First-principles data

r²SCAN run on tetragonal Ba₂MgSi₂O₇ (No. 113) finished: average Bader volume of Ba = 24.3 Å3, average Bader volume of Mg = 5.3 Å3, average Bader volume of Si = 2.9 Å3, average Bader volume of O = 17.5 Å3
r2SCAN+rVV10 run on monoclinic (O₂)Bi₂F₇ (No. 12) finished: average Bader volume of Bi = 16.2 Å3, average Bader volume of O = 14.9 Å3, average Bader volume of F = 16.1 Å3
r2SCAN+rVV10 run on monoclinic cesium scandium uranium selenide Cs₃ScU₂Se₆ (No. 12) finished: average Bader volume of Cs = 37.0 Å3, average Bader volume of Sc = 11.5 Å3, average Bader volume of U = 22.9 Å3, average Bader volume of Se = 36.5 Å3
r²SCAN run on tetragonal yttrium palladium antimonide Y₂Pd₉Sb (No. 123) finished: average Bader volume of Y = 13.2 Å3, average Bader volume of Pd = 17.6 Å3, average Bader volume of Sb = 17.1 Å3
r²SCAN run on hexagonal CsAu₅Ga₉ intermetallic (No. 194) finished: average Bader volume of Cs = 35.5 Å3, average Bader volume of Au = 25.5 Å3, average Bader volume of Ga = 16.6 Å3
r²SCAN run on tetragonal strontium nickel iridium silicide SrNiIrSi₂ (No. 119) finished: average Bader volume of Sr = 16.9 Å3, average Bader volume of Ni = 14.0 Å3, average Bader volume of Ir = 24.4 Å3, average Bader volume of Si = 15.7 Å3
r²SCAN run on orthorhombic nickel silicide Ni₃Si₂ (No. 43) finished: average Bader volume of Ni = 10.7 Å3, average Bader volume of Si = 10.7 Å3
r2SCAN+rVV10 run on triclinic Na₅P₃O₁₀·6H₂O (No. 2) finished: average Bader volume of Na = 8.6 Å3, average Bader volume of H = 1.9 Å3, average Bader volume of P = 2.9 Å3, average Bader volume of O = 18.0 Å3